{"compound": "Hf3Ge2", "space_group": "P4/mbm", "system": "Bi substituting for Hf (4-fold site), 1 in 18", "method": "rMS-RPBEl", "DOS near EF (about ±0.4 eV) [states/eV per atom]": 0.575}
{"compound": "Ta2InSe2S2(1 0 0) surface", "space_group": "Imm2", "system": "6.8 Å thick film", "method": "DFT-PBEsol", "E_surf [J/m2]": 1.02}
{"compound": "In2Ga4Te5Se", "space_group": "Cm", "method": "r2SCAN0", "theoretical Eg [eV]": 2.34}
{"compound": "MgLa2Al7", "space_group": "P-4m2", "system": "Pb substituting for Al (Pb_Al) (site 2 of 5), substitution level 1/28", "method": "MS1", "DOS near EF (about ±0.4 eV) [states/eV per atom]": 0.446}
{"compound": "ScFe4P2(1 0 0) surface", "space_group": "P42/mnm", "system": "10.2 Å thick film", "method": "DFT-PBEsol", "mean nearest-neighbour distance [angstrom]": 2.292, "extent of the slab's atomic coordinates along the surface normal [angstrom]": 9.637, "shortest interatomic distance d_min [angstrom]": 2.203}
{"compound": "Ni9Hf4Ti5", "space_group": "P31m", "method": "DFT-r2SCAN", "density ρ [g/cm³]": 9.457, "mean nearest-neighbour distance [angstrom]": 2.499, "unit cell dimension a [angstrom]": 7.307, "unit cell dimension c [angstrom]": 5.627, "average distance from Ti to its 7 nearest neighbors [angstrom]": 2.580, "average distance from Hf to its 7 nearest neighbors [angstrom]": 2.699}
{"compound": "CdHgS2(1 1 0) surface", "space_group": "I-42d", "system": "6.2 Å thick film", "method": "TASK", "EA [eV]": 3.63}
{"compound": "Ti5RuFe4", "space_group": "P4/mmm", "method": "MACE-MPA-0 (machine-learned potential)", "cell volume per atom [A^3/atom]": 13.3}
{"compound": "Ba2MgGa4Al3", "space_group": "C222", "system": "In substituting for Ga (In_Ga) (site 3 of 3), substitution level 1/12", "method": "r2SCAN+rVV10+SOC", "remark": "doubtful: it includes the strain energy of another functional's geometry", "substitution energy E_sub [eV]": 0.12}
{"compound": "CuSiAsS(11-20) surface", "space_group": "R3m", "system": "7.5 Å thick film", "method": "DFT-r2SCAN", "theoretical Eg [eV]": 0.65}
{"compound": "TaMoO4(1 0 0) surface", "space_group": "Cmmm", "system": "3.5 Å thick film", "method": "DFT-HSE06", "remark": "doubtful: it includes the strain energy of another functional's geometry", "E_surf [J/m2]": 0.91}
{"compound": "LaPtAuAl2", "space_group": "P4/nmm", "system": "(100) surface, 8.7 Å film", "method": "DFT-r2SCAN", "DOS near EF (about ±0.2 eV) [states/eV per atom]": 0.601}